2H-tin disulfide; DFT-HSE06; computed E_g 2.32 eV; vs experiment: band gap 2.1 eV (berndtite)
anti-ThCr2Si2-type La2BiO2; r2SCAN+rVV10; computed E_g 0.00 eV
Sr8Ca8Y7Ru8O45(BO3) (P1, no. 1); DFT-HSE06; computed E_g 2.35 eV
PbZrO4 (P2/c, no. 13); DFT-HSE06; computed E_g 3.29 eV